Relaxed structures from a DFT study of the aqueous equilibrium [Hf(OH)4(H2O)2] + H3P2O7⁻ + H⁺ ⇌ [Hf(H2P2O7)(OH)2(H2O)4]; ligand, in any protonation state: pyrophosphate

They can include metastable forms and fragments. Learned potentials proposed many of the starting structures.

A dissolved species (10 H, 1 Hf, 12 O and 2 P atoms, singlet), relaxed in B3LYP-D4 in a continuum of water:
25
pbc="F F F"
Hf -0.299 -0.387 0.666
O 2.479 3.347 0.344
P 1.657 2.222 -0.138
O 0.945 1.347 0.893
O 0.565 2.707 -1.179
O 2.607 1.21 -0.983
P 2.325 -0.325 -1.436
O 3.602 -0.943 -1.833
O 1.329 -0.202 -2.661
O 1.544 -0.952 -0.28
O -2.519 -0.972 0.741
O -1.544 1.3 1.606
O -0.023 -1.18 2.432
O -0.819 0.415 -1.215
O -0.536 -2.485 -0.242
H -0.117 1.984 -1.329
H 0.4 0.006 -2.334
H -2.756 -1.702 1.338
H -2.946 -1.167 -0.11
H -2.302 1.068 2.166
H -1.026 1.971 2.081
H -0.075 -1.594 3.298
H -1.708 0.392 -1.597
H -1.102 -3.142 0.196
H 0.315 -2.919 -0.423

A dissolved species (14 H, 1 Hf, 14 O and 2 P atoms, singlet), relaxed in B3LYP-D4 in a continuum of water:
31
pbc="F F F"
Hf 0.245 -0.946 0.41
O 0.837 0.977 -0.054
P 1.023 1.944 -1.26
O 0.985 1.168 -2.561
O 2.161 2.889 -1.057
O -0.364 2.828 -1.271
P -1.35 3.342 -0.108
O -2.117 2.149 0.422
O -2.111 4.5 -0.639
O -0.375 3.881 1.052
O 0.37 -1.2 -1.838
O 1.096 -1.38 2.18
O -1.53 -2.193 1.174
O 2.508 -1.248 -0.125
O -0.836 0.393 1.918
O 0.64 -3.205 0.013
O -1.75 -0.249 -0.593
H 0.023 3.181 1.598
H 0.97 -1.867 -2.206
H 0.616 -0.299 -2.263
H 1.77 -2.07 2.253
H -1.412 -3.118 1.442
H -2.344 -2.145 0.645
H 3.107 -0.956 0.581
H 2.806 -0.791 -0.93
H -1.429 -0.065 2.534
H -1.361 1.132 1.497
H 0.018 -3.669 -0.572
H 1.529 -3.387 -0.336
H -1.727 -0.285 -1.562
H -1.995 0.687 -0.344

A dissolved species (12 H, 1 Hf, 13 O and 2 P atoms, singlet), relaxed in B3LYP-D4 in a continuum of water:
28
pbc="F F F"
Hf -0.661 1.363 -0.365
O 2.104 -1.844 -0.866
P 1.021 -2.778 -0.428
O 1.517 -4.288 -0.385
O -0.289 -2.755 -1.145
O 0.755 -2.51 1.168
P 0.23 -1.188 1.89
O -0.59 -0.4 0.887
O 1.33 -0.409 2.529
O -0.73 -1.88 2.951
O -1.254 -0.363 -1.663
O -2.087 2.06 -2.046
O 0.651 1.949 1.411
O 1.358 0.652 -1.123
O -2.234 1.921 0.758
O 0.039 3.143 -1.02
H 1.363 2.592 1.269
H -1.304 -0.257 -2.626
H 1.672 -0.298 -1.023
H -2.321 1.634 1.677
H 0.918 3.494 -0.823
H -2.155 3.027 -2.115
H 1.045 1.183 1.91
H 2.41 -4.412 -0.02
H -1.024 -1.292 3.668
H 2.122 1.223 -0.95
H -0.893 -1.284 -1.473
H -2.996 1.718 -2.045

A dissolved species (8 H, 1 Hf, 11 O and 2 P atoms, singlet), relaxed in B3LYP-D4 in a continuum of water:
22
pbc="F F F"
Hf 0.002 0.518 -0.689
O 0.474 -1.602 -0.967
P -0.972 -2.115 -0.732
O -1.742 -0.781 -0.916
O -1.444 -3.322 -1.436
O -1.038 -2.421 0.88
P -0.41 -1.468 2.03
O -0.166 -0.111 1.374
O -1.249 -1.521 3.242
O 1.002 -2.132 2.357
O -1.839 1.784 -0.333
O 0.803 2.453 0.165
O 0.173 1.132 -2.518
O 2.221 0.264 -0.399
H 1.649 -2.084 1.63
H -2.651 1.265 -0.198
H -1.833 2.482 0.344
H 0.441 3.3 -0.147
H 0.886 2.523 1.131
H 0.266 1.411 -3.432
H 2.825 0.986 -0.641
H 2.599 -0.56 -0.747

A dissolved species with 12 outer waters (34 H, 1 Hf, 24 O and 2 P atoms, singlet), relaxed in B3LYP-D4 in a continuum of water:
61
pbc="F F F"
Hf -0.313 -0.607 -0.279
O 1.874 3.525 -0.432
P 1.189 2.323 -0.963
O 0.743 1.264 0.031
O -0.061 2.727 -1.844
O 2.188 1.574 -1.997
P 2.04 0.071 -2.603
O 3.345 -0.324 -3.173
O 0.934 0.192 -3.724
O 1.468 -0.777 -1.475
O -2.394 -1.472 -0.26
O -1.606 0.738 1.003
O 0.293 -1.348 1.532
O -1.074 0.354 -2.031
O -0.191 -2.704 -1.003
H -0.624 1.891 -2.011
H 0.017 0.225 -3.303
H -2.64 -1.831 0.623
H -3.097 -0.838 -0.579
H -2.391 0.36 1.426
H -1.186 1.346 1.68
H 0.883 -2.141 1.552
H -2.043 0.394 -2.139
H -0.709 -3.395 -0.501
H 0.716 -3.088 -1.138
O -2.086 -2.542 2.25
H -2.42 -2.447 3.154
H -1.214 -2.075 2.21
O -0.481 2.251 2.867
H -1.038 2.345 3.655
H 0.252 1.623 3.122
O -4.124 2.708 -0.018
H -4.203 2.511 0.927
H -3.321 3.287 -0.093
O -1.954 4.331 -0.38
H -1.397 3.845 -1.018
H -1.331 4.487 0.37
O 1.995 -3.527 1.583
H 2.115 -3.739 0.627
H 1.568 -4.31 1.961
O -3.884 0.386 -1.404
H -3.995 1.237 -0.9
H -4.732 0.214 -1.838
O 4.637 3.566 -0.152
H 4.826 4.241 0.516
H 3.657 3.562 -0.23
O 1.405 0.395 3.255
H 1.005 -0.286 2.643
H 1.419 -0.022 4.129
O 4.379 -2.661 -2.178
H 4.794 -3.145 -2.907
H 4.051 -1.819 -2.578
O 0.065 4.613 1.52
H -0.079 3.802 2.058
H 0.772 4.356 0.892
O -1.446 -4.553 0.479
H -2.241 -4.933 0.074
H -1.777 -3.98 1.208
O 2.213 -3.902 -1.149
H 2.194 -4.809 -1.489
H 3.013 -3.471 -1.558

A dissolved species with 12 outer waters (34 H, 1 Hf, 24 O and 2 P atoms, singlet), relaxed in B3LYP-D4 in a continuum of water:
61
pbc="F F F"
Hf -0.426 -0.114 0.674
O 1.977 3.85 1.468
P 1.204 2.855 0.697
O 0.729 1.601 1.423
O -0.047 3.523 -0.003
O 2.126 2.327 -0.532
P 1.922 1.013 -1.456
O 3.205 0.726 -2.139
O 0.793 1.409 -2.488
O 1.349 -0.063 -0.544
O -2.499 -1.025 0.616
O -1.813 1.087 2.023
O 0.111 -1.08 2.389
O -1.132 1.192 -0.814
O -0.228 -2.106 -0.311
H -0.642 2.807 -0.375
H -0.113 1.36 -2.005
H -2.508 -1.982 0.865
H -3.004 -0.978 -0.245
H -2.661 0.629 2.13
H -1.489 1.314 2.946
H 0.157 -0.592 3.225
H -2.073 1.401 -1.017
H -0.775 -2.837 0.081
H 0.678 -2.481 -0.564
O 1.725 1.355 4.025
H 1.523 1.355 3.064
H 2.094 0.477 4.205
O -3.767 -1.014 -1.742
H -4.524 -1.614 -1.814
H -3.032 -1.423 -2.267
O 2.808 -1.828 -3.314
H 1.968 -1.556 -3.757
H 3.137 -0.984 -2.941
O 0.449 -0.794 -4.374
H -0.272 -1.254 -3.885
H 0.551 0.049 -3.892
O -1.952 -3.659 1.023
H -2.376 -4.492 0.768
H -1.432 -3.825 1.855
O -1.501 -2.053 -2.829
H -1.029 -2.086 -1.965
H -1.592 -2.979 -3.102
O 2.072 -3.1 -1.034
H 2.345 -2.672 -1.891
H 2.004 -4.047 -1.229
O -0.275 -3.645 3.102
H -0.094 -2.688 2.886
H -0.657 -3.639 3.992
O 5.573 1.789 -1.141
H 4.749 1.396 -1.506
H 6.289 1.327 -1.601
O -3.736 1.721 -1.542
H -4.301 1.991 -0.802
H -3.916 0.761 -1.666
O -0.956 1.683 4.458
H 0.022 1.528 4.443
H -1.304 1.072 5.125
O 1.808 6.573 0.953
H 1.847 5.606 1.129
H 0.912 6.831 1.218

A dissolved species with 12 outer waters (32 H, 1 Hf, 23 O and 2 P atoms, singlet), relaxed in B3LYP-D4 in a continuum of water:
58
pbc="F F F"
Hf 0.134 0.074 0.161
O 1.055 -1.567 -1.026
P 0.058 -2.658 -0.557
O -1.057 -1.754 0.016
O -0.297 -3.728 -1.516
O 0.747 -3.342 0.754
P 1.009 -2.547 2.153
O 1.047 -1.056 1.779
O -0.023 -2.93 3.151
O 2.425 -3.028 2.593
O -1.823 0.501 1.071
O 0.556 1.828 1.441
O -0.462 1.052 -1.494
O 2.227 0.775 -0.321
H 3.242 -2.554 2.163
H -2.632 0.073 0.649
H -2.081 1.448 1.283
H 0.235 2.662 1.029
H 0.275 1.796 2.412
H -0.046 0.891 -2.371
H 2.625 1.342 0.358
H 2.91 0.104 -0.586
O 4.417 -1.766 1.645
H 4.191 -0.893 2.045
H 4.259 -1.651 0.679
O -0.602 3.584 -0.351
H -0.281 4.347 -0.853
H -0.569 2.806 -0.958
O -1.288 -2.149 -3.71
H -0.577 -1.49 -3.852
H -0.936 -2.769 -3.038
O 0.276 0.237 -4.047
H -0.484 0.655 -4.52
H 1.063 0.438 -4.574
O 3.701 -1.362 -0.972
H 4.193 -1.459 -1.801
H 2.787 -1.702 -1.134
O 3.213 0.364 2.929
H 3.233 1.287 2.637
H 2.375 0.003 2.571
O -1.627 -0.69 3.681
H -1.081 -1.5 3.563
H -1.812 -0.394 2.768
O -2.772 -0.102 -2.542
H -2.362 -0.927 -2.897
H -2.013 0.352 -2.101
O -2.567 3.007 1.472
H -2.304 3.351 2.34
H -1.94 3.416 0.832
O -2.152 1.162 -4.966
H -2.298 2.119 -4.921
H -2.537 0.804 -4.132
O -0.077 1.546 3.959
H -0.629 0.72 3.964
H -0.644 2.234 4.339
O -3.932 -0.547 -0.117
H -4.714 0.019 -0.024
H -3.635 -0.432 -1.057

A dissolved species with 12 outer waters (32 H, 1 Hf, 23 O and 2 P atoms, singlet), relaxed in B3LYP-D4 in a continuum of water:
58
pbc="F F F"
Hf 0.555 0.444 0.265
O 0.642 -1.791 0.201
P -0.82 -2.005 0.658
O -1.387 -0.592 0.417
O -1.576 -3.169 0.137
O -0.712 -2.16 2.284
P 0.285 -1.274 3.198
O 0.573 0.005 2.408
O -0.282 -1.128 4.554
O 1.618 -2.134 3.287
O -0.945 2.004 0.672
O 1.705 2.323 0.33
O 0.434 0.574 -1.751
O 2.706 -0.128 0.261
H 2.092 -2.236 2.441
H -1.891 1.802 0.406
H -0.741 2.919 0.341
H 1.239 3.142 0.031
H 2.294 2.565 1.12
H 1.011 1.179 -2.24
H 3.342 0.604 0.211
H 3.03 -0.826 -0.395
O 1.013 2.277 4.014
H 0.284 2.906 3.9
H 0.762 1.499 3.473
O -1.282 3.967 -2.845
H -1.604 3.033 -2.882
H -0.713 4.07 -3.623
O -0.075 -5.307 -0.897
H -0.599 -4.564 -0.528
H -0.21 -5.239 -1.854
O -3.345 1.31 -0.237
H -2.991 1.344 -1.164
H -3.139 0.399 0.04
O 0.954 -2.048 -2.559
H 0.86 -2.285 -1.613
H 0.771 -1.082 -2.512
O 3.54 -1.88 -1.503
H 2.754 -1.975 -2.088
H 4.238 -1.506 -2.063
O -1.762 -2.865 -2.753
H -1.884 -2.988 -1.79
H -0.816 -2.612 -2.827
O -3.163 -0.811 -3.894
H -2.675 -1.571 -3.482
H -3.026 -0.911 -4.848
O -0.033 4.231 -0.471
H -0.157 5.129 -0.129
H -0.456 4.2 -1.374
O -2.05 1.345 -2.637
H -2.442 0.621 -3.185
H -1.177 0.999 -2.328
O 3.135 2.864 2.43
H 3.416 3.79 2.495
H 2.415 2.754 3.105
O -1.504 -3.316 5.766
H -1.057 -2.541 5.358
H -1.155 -3.352 6.669

A dissolved species with 12 outer waters (36 H, 1 Hf, 25 O and 2 P atoms, singlet), relaxed in B3LYP-D4 in a continuum of water:
64
pbc="F F F"
Hf -1.72 0.544 -0.637
O 1.505 -1.979 -0.907
P 0.762 -3.114 -0.246
O 1.682 -4.367 -0.038
O -0.529 -3.517 -0.891
O 0.468 -2.699 1.302
P -0.266 -1.421 1.915
O -1.238 -0.902 0.87
O 0.758 -0.399 2.331
O -1.022 -2.061 3.115
O -2.289 -1.538 -1.387
O -3.315 0.643 -2.276
O -0.156 1.497 0.608
O 0.025 -0.031 -1.937
O -3.246 1.07 0.606
O -1.483 2.374 -1.535
H -0.047 2.475 0.799
H -2.438 -1.643 -2.34
H 0.56 -0.806 -1.607
H -3.869 1.747 0.304
H -0.718 2.935 -1.348
H -3.621 1.56 -2.523
H 0.3 0.968 1.304
H 2.599 -4.123 0.356
H -1.47 -1.373 3.776
H 0.685 0.694 -2.094
H -1.669 -2.276 -1.128
H -4.111 0.1 -2.156
O 0.038 1.367 4.336
H 0.368 0.784 3.613
H -0.187 2.202 3.898
O 3.445 -1.184 2.177
H 3.586 -0.628 1.384
H 2.497 -1.014 2.373
O -4.11 0.466 3.07
H -3.776 0.656 2.149
H -4.759 -0.245 2.962
O 4.113 -2.571 -1.779
H 3.155 -2.407 -1.635
H 4.151 -3.294 -2.423
O -0.45 -3.074 -3.692
H -0.467 -3.284 -2.733
H -0.187 -2.142 -3.718
O 3.974 -3.575 0.842
H 3.772 -2.768 1.38
H 4.253 -3.221 -0.033
O 0.208 4.061 1.015
H 0.585 4.289 0.125
H -0.629 4.546 1.074
O -3.687 3.251 -2.684
H -3.542 3.543 -3.597
H -2.777 3.156 -2.284
O 3.231 0.121 -0.352
H 4.03 -0.186 -0.81
H 2.586 -0.614 -0.477
O 1.35 4.389 -1.421
H 1.596 3.472 -1.696
H 0.788 4.727 -2.134
O -2.079 -0.37 4.643
H -2.841 -0.033 4.097
H -1.403 0.352 4.626
O 1.998 1.806 -2.122
H 2.5 1.769 -2.95
H 2.536 1.294 -1.464

A dissolved species with 12 outer waters (36 H, 1 Hf, 25 O and 2 P atoms, singlet), relaxed in B3LYP-D4 in a continuum of water:
64
pbc="F F F"
Hf -1.253 0.978 0.161
O 1.569 -1.935 -0.982
P 0.679 -2.989 -0.362
O 1.382 -4.393 -0.365
O -0.713 -3.099 -0.887
O 0.644 -2.646 1.235
P -0.351 -1.778 2.132
O -1.183 -0.89 1.221
O 0.448 -1.011 3.142
O -1.253 -2.888 2.766
O -1.787 -0.63 -1.281
O -2.387 1.833 -1.648
O -0.117 1.449 2.065
O 0.751 0.52 -0.629
O -3.024 1.27 1.167
O -0.677 2.939 -0.103
H 0.763 1.903 1.951
H -1.746 -0.489 -2.273
H 1.079 -0.412 -0.772
H -3.293 2.172 1.395
H -0.111 3.378 0.547
H -2.389 2.802 -1.602
H 0.085 0.647 2.608
H 2.337 -4.388 -0.005
H -1.984 -2.544 3.404
H 1.516 1.142 -0.713
H -1.441 -1.545 -1.104
H -3.34 1.546 -1.62
O 3.774 -4.255 0.647
H 4.471 -4.642 0.095
H 3.936 -3.272 0.629
O -1.581 -0.342 -3.901
H -0.798 0.263 -4.016
H -2.333 0.136 -4.283
O -4.802 0.877 -0.984
H -4.371 0.937 -0.101
H -5.551 1.491 -0.944
O 0.646 1.161 -4.122
H 0.664 1.915 -3.492
H 1.309 0.507 -3.799
O 3.92 -1.556 0.419
H 3.633 -1.059 1.225
H 3.109 -1.603 -0.135
O -3.111 -2.03 4.293
H -3.631 -1.401 3.717
H -2.755 -1.49 5.016
O 2.705 2.355 -0.942
H 3.512 2.106 -1.418
H 2.144 2.871 -1.573
O 0.669 3.365 -2.381
H 0.523 4.262 -2.716
H 0.091 3.266 -1.571
O 2.34 -0.911 -3.411
H 2.065 -1.345 -2.57
H 3.278 -0.703 -3.288
O -4.482 -0.485 2.597
H -3.931 0.17 2.088
H -5.206 0.031 2.979
O 2.341 2.461 1.751
H 2.608 3.291 2.173
H 2.559 2.549 0.792
O 3.035 -0.148 2.615
H 2.137 -0.496 2.815
H 2.877 0.781 2.345

A dissolved species with 12 outer waters (36 H, 1 Hf, 25 O and 2 P atoms, singlet), relaxed in B3LYP-D4 in a continuum of water:
64
pbc="F F F"
Hf -0.207 -0.555 -0.004
O 0.935 3.404 -2.269
P 0.561 1.975 -2.126
O 0.267 1.462 -0.72
O -0.669 1.616 -3.043
O 1.786 1.084 -2.693
P 2.035 -0.524 -2.591
O 3.447 -0.785 -2.957
O 1.035 -1.155 -3.637
O 1.576 -0.931 -1.207
O -1.834 -2.127 0.024
O -2.172 0.606 -0.009
O -0.771 -0.492 2.03
O -0.936 -0.766 -2.051
O 0.752 -2.562 0.629
H -0.977 0.681 -2.782
H 0.119 -1.171 -3.192
H -2.032 -2.537 0.901
H -1.827 -2.852 -0.664
H -2.935 0.134 0.411
H -2.171 1.5 0.429
H -0.011 -0.556 2.625
H -1.855 -1.056 -2.134
H 0.293 -3.022 1.35
H 1.718 -2.497 0.884
O 1.699 0.156 1.167
H 2.393 -0.529 1.292
H 1.638 0.69 2.001
O -2.695 0.869 3.266
H -1.928 0.361 2.873
H -2.63 0.767 4.227
O -2.058 -2.782 2.643
H -2.923 -2.627 3.05
H -1.623 -1.889 2.595
O -4.306 -0.37 1.41
H -4.263 -1.33 1.538
H -3.893 0.01 2.219
O -2.361 2.906 1.406
H -1.422 3.202 1.46
H -2.506 2.374 2.218
O 3.292 -2.075 1.184
H 3.895 -2.135 0.392
H 3.762 -2.48 1.927
O 4.819 -2.206 -1.035
H 5.686 -1.788 -0.924
H 4.368 -1.682 -1.74
O -1.777 -4.066 -1.804
H -0.797 -4.194 -1.876
H -2.056 -3.733 -2.67
O -0.523 5.201 -3.808
H -1.419 4.839 -3.874
H -0.03 4.537 -3.277
O 0.352 3.347 1.341
H 0.727 4.145 0.899
H 0.385 2.658 0.641
O 1.414 5.277 -0.309
H 1.256 4.648 -1.051
H 0.835 6.032 -0.493
O 0.943 -4.211 -1.68
H 0.958 -3.66 -0.868
H 1.274 -5.078 -1.402
O 1.499 1.839 3.276
H 0.802 1.595 3.904
H 1.082 2.507 2.675

A dissolved species with 12 outer waters (36 H, 1 Hf, 25 O and 2 P atoms, singlet), relaxed in B3LYP-D4 in a continuum of water:
64
pbc="F F F"
Hf -0.058 -0.306 0.686
O 1.852 3.788 -0.571
P 1.127 2.505 -0.769
O 0.96 1.6 0.439
O -0.297 2.77 -1.395
O 1.929 1.647 -1.884
P 1.695 0.079 -2.276
O 2.864 -0.357 -3.08
O 0.372 0.078 -3.142
O 1.399 -0.642 -0.983
O -2.162 -1.288 0.937
O -1.444 1.347 1.533
O -0.201 -0.705 2.732
O -1.117 0.33 -1.069
O 0.091 -2.505 0.271
H -0.841 1.914 -1.322
H -0.399 0.124 -2.473
H -2.942 -0.682 0.96
H -2.367 -1.942 0.232
H -2.031 1.842 0.898
H -2.014 1.102 2.277
H -1.098 -0.809 3.076
H -2.059 0.115 -1.206
H -0.101 -3.148 1.015
H 0.92 -2.839 -0.168
O 2.06 -0.686 1.56
H 2.795 -0.965 0.953
H 2.093 -1.307 2.314
O -3.738 -0.588 -1.864
H -4.155 -0.382 -1.003
H -3.352 -1.477 -1.748
O 0.306 5.655 0.777
H 0.55 5.57 1.711
H 0.883 5.008 0.306
O -4.393 0.291 0.734
H -5.169 0.257 1.313
H -4.164 1.238 0.627
O 4.111 -1.711 0.109
H 4.308 -1.176 -0.676
H 3.558 -2.453 -0.233
O -3.193 2.698 0.016
H -3.082 2.553 -0.936
H -2.931 3.646 0.171
O -2.386 5.238 0.396
H -1.415 5.356 0.555
H -2.823 5.713 1.118
O 2.76 -3.085 -3.442
H 2.864 -2.104 -3.387
H 3.624 -3.418 -3.73
O -0.173 -4.252 2.25
H 0.395 -3.772 2.901
H -1.05 -4.293 2.661
O 2.312 -3.588 -0.82
H 2.413 -4.533 -0.629
H 2.449 -3.488 -1.8
O -2.272 -2.999 -1.258
H -2.596 -3.906 -1.152
H -1.328 -3.026 -0.999
O 1.402 -2.521 3.654
H 1.61 -2.455 4.598
H 0.717 -1.808 3.459
O 4.516 4.001 -1.306
H 4.844 4.811 -0.889
H 3.573 3.944 -1.03
